TM predicts that monoclinic Sn₂Ge₄TeS₅ (Pm, No. 6) (remark: doubtful: it includes the strain energy of another functional's geometry) has an energy of mixing from SnGe2Te3 and SnGe2S3 in the P21/m structure of 26.66 meV/atom.

r2SCAN meta-GGA gives neutral Sc_Pd (site 3 of 5) in tetragonal ScPd₁₄Ag (P4/mmm, No. 123) (32-atom cell) a mean outward shift of the defect site's first shell of neighbours of -0.003 Å and a largest shift of a host atom of 0.012 Å.

r2SCAN meta-GGA gives a monoclinic K₂CdSbH(010) slab (P2₁/m, No. 11) (9.6 Å film) an ionization potential of 3.48 eV.

HSE06 hybrid DFT predicts that Mo_Ta in monoclinic Ti₃Ta₂C₄ (C2/m, No. 12) (1 in 6) (remark: doubtful: it includes the strain energy of another functional's geometry) has a substitution energy of 0.97 eV.

r2SCAN meta-GGA predicts that monoclinic Hf₂TiRu₂NiGa₂Al (Pm, No. 6) has a mean distance from Ti to its 13 nearest neighbours of 2.878 Å and a mean distance from Hf to its 13 nearest neighbours of 2.918 Å.

SOGGA gives orthorhombic Mo₃ReS₆Se₂ (Pmm2, No. 25) (remark: doubtful: a reported test of magnetic order or of stability may not show what is said of it) a density of states within about 0.4 eV of the Fermi level of 0.296 states/eV per atom.

DFT (PBEsol) predicts that monoclinic Hf₃Sn₅B₄N₄ (Cm, No. 8) has a volume of 15.6 Å³ per atom.

DFT (PBEsol) predicts that neutral Va_Si (site 1 of 2) in a sheet of SiAs₂ (silicon diarsenide) (48-atom cell, As-rich) has a formation energy of 2.24 eV.

PET-OMat-S (machine-learned potential) gives a neutral Ge vacancy (site 2 of 13) in SnGe13 (P1) (28-atom cell, Sn-rich) a formation energy of 2.32 eV.

DFT (PBEsol) predicts that a cubic TiMn₂Sb(110) slab (Fm-3m, No. 225) (4.2 Å film) (remark: doubtful) has a mean distance to the nearest neighbour of 2.436 Å, a distance between the film's outermost nuclei of 2.997 Å and a shortest distance between two atoms of 2.365 Å.

r2SCAN meta-GGA gives In substituting for Zn in RbLiZnO2 (C2/m) (1 in 6) a substitution energy of 1.61 eV.

DFT (PBEsol) gives a (001) film of CeSbTe (about 9 Å thick) a lattice constant a of 4.317 Å, a mean distance to the nearest neighbour of 3.146 Å and a height between the outermost atoms of 6.775 Å.